Computed values

Crystal & Space group & Theory & Shear modulus of elasticity [GPa] & Elastic modulus (E) [GPa] \\
\hline
CsCrV$_{2}$O$_{7}$ & P2/c & r²SCAN+rVV10 & 46 & 115 \\
ordered CuTe$_{0.25}$S$_{0.75}$ & Pmn2$_{1}$ & r2SCAN meta-GGA & 17 & 47 \\
In$_{3}$Rh$_{2}$Sc$_{3}$ & Cmcm & r2SCAN meta-GGA & 27 & 72 \\
OsMnDy & Cmcm & r2SCAN meta-GGA & 47 & 127 \\